PBEsol run on Cl4 Li1 Na3 (space group Pm-3m, #221) (remark: doubtful: the cell and its end members may not have kept one structure) finished: mixing enthalpy with respect to Fm-3m LiCl and Fm-3m NaCl = 26.74 meV atom⁻¹